Simulation summary

At the DFT-HSE06 level, an Au interstitial (Auᵢ) in alpha-alumina [R-3c] (charge 0, spin 1/2, about C1 symmetry, nucleus: Au with 3 O at 2.13 to 2.23 Å and 4 Al at 2.28 to 2.41 Å, part of the defect and with the most spin) (remark: transition-metal guests' couplings missed their lab check; this charge is never the stable one) shows a ¹⁹⁷Au Fermi contact term a_iso of 1859 MHz and a b(¹⁹⁷Au) (A∥ = A_iso + 2b) of 2.44 MHz.
According to PBEsol on HSE06 geometries, an Au–Ge defect pair (AuSi–GeSi) in c-silicon (charge +1, spin 1, about Cs symmetry, nucleus: Au with 3 Si at 2.43 Å and 1 Ge at 2.57 Å, part of the defect and with the most spin) (remark: transition-metal guests' couplings missed their lab check; the ground state is unsure; the orbital term is left out, and may be large) has a ¹⁹⁷Au Fermi contact term a_iso of -14.9 MHz and a b(¹⁹⁷Au) (A∥ = A_iso + 2b) of -7.78 MHz.